one Si atom on free-standing monolayer h-BN, 21.8° tilt grain boundary (pentagons and heptagons, B–B bonds), the two faces of the relaxed defect are inequivalent, one labelled upper | transition-state theory on RPBE-D3(0) on r2SCAN+rVV10 geometries (remark: not checked against measurements; bonds of the sheet break open; the atom probably desorbs more easily than it passes; rough, by a factor of ten or more; no tunnelling) | log10 of the rate of crossing the barrier through the sheet in s⁻¹ (from where it lands from above, 25 °C) -23.1 | log10 of the rate of crossing the barrier through the sheet in s⁻¹ (from where it lands from above, 400 °C) -3.4
one He atom + pristine 1L-MoSe2 (1H phase, no substrate) | transition-state theory on RPBE-D3(0) on r2SCAN+rVV10 geometries (remark: not checked against measurements; rough, by a factor of ten or more; no tunnelling) | log10 of the rate of crossing the barrier through the sheet in s⁻¹ (per opening, from the gas at 1 bar, 25 °C) -73.6 | log10 of the rate of crossing the barrier through the sheet in s⁻¹ (per opening, from the gas at 1 bar, 400 °C) -28.8
one S atom on freestanding h-BN monolayer with a Stone–Thrower–Wales defect, the two faces of the relaxed defect are inequivalent, one labelled upper | transition-state theory on rev-vdW-DF2 on r2SCAN+rVV10 geometries (remark: not checked against measurements; bonds of the sheet break open; new bonds form within the sheet; leaves out a step that changes one of the sheet's bonds; the atom heals the defect; only between two bound sites, not for getting free; rough, by a factor of ten or more; no tunnelling) | log10 of the rate of crossing the barrier through the sheet in s⁻¹ (from where it lands from above, 25 °C) -22.1 | log10 of the rate of crossing the barrier through the sheet in s⁻¹ (from where it lands from above, 400 °C) -2.9
one Se atom on free-standing monolayer 1H-WS2 with two S vacancies, one in each face and as close as they can be | transition-state theory on HSE06-D3(BJ) on r2SCAN+rVV10 geometries (remark: not checked against measurements; bonds of the sheet break open; assumes that the spin changes freely; rough, by a factor of ten or more; no tunnelling) | log10 of the rate of crossing the barrier through the sheet in s⁻¹ (from where it lands, 25 °C) -57.6 | log10 of the rate of crossing the barrier through the sheet in s⁻¹ (from where it lands, 400 °C) -18.6
one Si atom on free-standing graphene with a single C vacancy whose 3 rim atoms are replaced by N | transition-state theory on r2SCAN+rVV10 (remark: not checked against measurements; only between two bound sites, not for getting free; leaving the opening costs more; rough, by a factor of ten or more; no tunnelling) | log10 of the rate of crossing the barrier through the sheet in s⁻¹ (from where it lands, 25 °C) -41.6 | log10 of the prefactor for crossing the barrier through the sheet in s⁻¹ (from where it lands, 25 °C) 12.2 | log10 of the rate of crossing the barrier through the sheet in s⁻¹ (from where it lands, 400 °C) -11.4 | log10 of the prefactor for crossing the barrier through the sheet in s⁻¹ (from where it lands, 400 °C) 12.4
one NO molecule on free-standing graphene with a six-atom hole (one ring) whose 6 rim atoms each carry one H | transition-state theory on RPBE-D3(0) on r2SCAN+rVV10 geometries (remark: not checked against measurements; a lower site may be missing; rough, by a factor of ten or more; no tunnelling) | log10 of the rate of crossing the barrier through the sheet in s⁻¹ (per opening, from the gas at 1 bar, 25 °C) -16.1 | log10 of the rate of crossing the barrier through the sheet in s⁻¹ (per opening, from the gas at 1 bar, 400 °C) -4.5
one Ar atom on free-standing graphene with a divacancy rebuilt as three pentagons and three heptagons | transition-state theory on r2SCAN+rVV10 (remark: not checked against measurements; bonds of the sheet break open; the path crosses beside the opening; rough, by a factor of ten or more; no tunnelling) | log10 of the rate of crossing the barrier through the sheet in s⁻¹ (per opening, from the gas at 1 bar, 25 °C) -345.4 | log10 of the prefactor for crossing the barrier through the sheet in s⁻¹ (per opening, from the gas at 1 bar, 25 °C) 4.7 | log10 of the rate of crossing the barrier through the sheet in s⁻¹ (per opening, from the gas at 1 bar, 400 °C) -150.0 | log10 of the prefactor for crossing the barrier through the sheet in s⁻¹ (per opening, from the gas at 1 bar, 400 °C) 5.1
isolated Br atom on free-standing graphene containing a 21.8° tilt GB composed of five- and seven-membered rings | transition-state theory on r2SCAN+rVV10 (remark: not checked against measurements; bonds of the sheet break open; a lower site may be missing; the atom probably desorbs more easily than it passes; rough, by a factor of ten or more; no tunnelling) | log10 of the rate of crossing the barrier through the sheet in s⁻¹ (from where it lands, 25 °C) -170.7 | log10 of the prefactor for crossing the barrier through the sheet in s⁻¹ (from where it lands, 25 °C) 10.5 | log10 of the rate of crossing the barrier through the sheet in s⁻¹ (from where it lands, 400 °C) -69.7 | log10 of the prefactor for crossing the barrier through the sheet in s⁻¹ (from where it lands, 400 °C) 10.6
one bromine atom on free-standing monolayer hexagonal BN with a four-atom pore made by removing one B and its three neighbours | transition-state theory on r2SCAN+rVV10 (remark: not checked against measurements; bonds of the sheet break open; rough, by a factor of ten or more; no tunnelling) | log10 of the rate of crossing the barrier through the sheet in s⁻¹ (from where it lands, 25 °C) -14.5 | log10 of the prefactor for crossing the barrier through the sheet in s⁻¹ (from where it lands, 25 °C) 11.5 | log10 of the rate of crossing the barrier through the sheet in s⁻¹ (from where it lands, 400 °C) 0.1 | log10 of the prefactor for crossing the barrier through the sheet in s⁻¹ (from where it lands, 400 °C) 11.6
one Br atom + pristine 1L-MoS2 (1H phase, no substrate) | transition-state theory on rev-vdW-DF2 on r2SCAN+rVV10 geometries (remark: not checked against measurements; bonds of the sheet break open; new bonds form within the sheet; the top may be in a higher spin state; the atom probably desorbs more easily than it passes; rough, by a factor of ten or more; no tunnelling) | log10 of the rate of crossing the barrier through the sheet in s⁻¹ (from where it lands, 25 °C) -128.9 | log10 of the rate of crossing the barrier through the sheet in s⁻¹ (from where it lands, 400 °C) -50.9